Calculated properties

Formula & Space group & Functional & Remark & ΔE relative to I$\bar{4}$m2 [meV/atom] \\
\hline
beta-quartz SiO$_2$ & - & non-SCC DFTB (tight binding) & - & -6.33 \\
SiIn & P6$_3$mc & LDA & doubtful: it includes the strain energy of another functional's geometry & 105.5 \\
SnGe & P63/mmc & PBEsol & doubtful: it includes the strain energy of another functional's geometry & 48.66 \\
SnSi$_2$ & Fm$\bar{3}$m & LAK & doubtful: it includes the strain energy of another functional's geometry & 922.0 \\
wurtzite Si$_{0.5}$Ge$_{0.5}$ & - & LDA & - & -266.0 \\
ordered Si$_{0.5}$Sn$_{0.5}$ & P6$_3$/mmc & PET-OMat-S (machine-learned potential) & - & 7.57 \\